Simulation summary

We ran HSE06 on interstitial Zn near the interface of amorphous HfO2 on amorphous In3GaZn2O8 (3.9 Å into the amorphous HfO2 from interface 2, bonded to 5 O at charge +2) (remark: one site in one model; shallow levels aren't counted) and found that its Fermi-level-independent charge state in the band gap of amorphous In3GaZn2O8 is 2 e.